Calculated properties

rVV10 predicts that As$_{4}$Se$_{5}$ in P2$_{1}$/m (remark: without LO-TO splitting) has a highest optical phonon frequency at Γ of 229 1/cm.
PET-OMAD-S (machine-learned potential) gives TlCdRhCl$_{6}$ in P312 (+1% biaxial strain in the (10-10) plane) (remark: without LO-TO splitting) a highest optical phonon frequency at Γ of 312 1/cm.
rVV10 predicts that Ge3Si in Pmma (+1.5% biaxial strain in the (010) plane) (remark: without LO-TO splitting) has a highest optical phonon frequency at Γ of 368 1/cm.
HSE06 hybrid DFT predicts that BaLaZn$_{3}$In in P3m1 (remark: without LO-TO splitting) has a highest optical phonon frequency at Γ of 164 1/cm.
DFT (PBEsol) predicts that CsAcTeSe in R3m (+1% uniaxial strain along [11-20], other dimensions held) (remark: without LO-TO splitting) has a highest optical phonon frequency at Γ of 128 1/cm.
BEEF-vdW predicts that MgScPt in Cmcm (remark: without LO-TO splitting) has a highest optical phonon frequency at Γ of 369 1/cm.
PET-OMat-S (machine-learned potential) predicts that CdBi2Te2Se2 in C2 (remark: without LO-TO splitting) has a highest optical phonon frequency at Γ of 155 1/cm.
DFT (PBEsol) predicts that Y3AlO in Pm-3m (remark: without LO-TO splitting) has a highest optical phonon frequency at Γ of 432 1/cm.